r2SCAN+rVV10 gives the etch step *SbH2 + *SbH → *Sb + SbH3(g) (SbH3 forming from SbH2 and a neighbouring SbH; once the site has reacted with 3 HCl) on (110) face of GaSb with no preadsorbed species (1.58 nm² cell) (remark: not checked against measurements; a better way to the gas may need less; includes a rearrangement after desorption; other bonds change too) a desorption energy E_des of the volatile product of 0.62 eV.
r2SCAN+rVV10 predicts that the etch step *NbF + *F → NbF2(g) (the Nb is an adatom, and takes F from the terrace) on Nb(110) with 3.3 F per nm² on its terrace (1.23 nm² cell) (remark: not checked against measurements; the open-shell product is less sure) has a desorption energy of the volatile product of 4.55 eV.
rev-vdW-DF2//r2SCAN+rVV10 gives the reaction O-Ta(NMe2)4* + H2O → O-Ta(NMe2)3(OH)* + HNMe2 (co-reactant's ligand exchange; following O-H* + Ta(NMe2)5 → O-Ta(NMe2)4* + HNMe2; the grafted Ta is bonded to one O and one OH of the surface) on hydroxylated m-HfO₂(-111) (2.3 terminal OH nm⁻², 2.3 bridging OH nm⁻²) (1.31 nm² cell) (remark: not checked against measurements; includes a rearrangement after desorption) a desorption energy of the gas-phase product of -1.02 eV.
rev-vdW-DF2//r2SCAN+rVV10 predicts that the etch step (*Si)2SiBr2 → the surface without it + SiBr2(g) (SiBr2 leaving; once the site has reacted with 1 Br2) on dimer-reconstructed Si(100)-(2×1) surface with each dimer atom capped by one Br (1.18 nm² cell) (remark: r2SCAN+rVV10 missed its lab check on desorption; includes the strain of a crowded layer; one ligand starts as a bridge to another atom; other bonds change too) has a desorption energy of the volatile product of 0.37 eV.